First-principles data

| crystal | space group | theory | electronic DOS in a window of about ±0.2 eV centered on the Fermi energy [states/eV per atom] |
|---|---|---|---|
| Ti-V-Pd compound Ti4VPd3 | No. 123 | r2SCAN meta-GGA | 1.057 |